Simulation summary

LDA on r2SCAN+rVV10 geometries gives a freestanding rutile-type TiO<sub>2</sub> (P42/mnm) nanosheet with (101) faces and a thickness of 7 cation layers (no adsorbates) (remark: not checked against measurements; these methods wrongly put other TiO2 phases below rutile) an energy relative to bulk rutile (P42/mnm) of 309.1 meV per cation.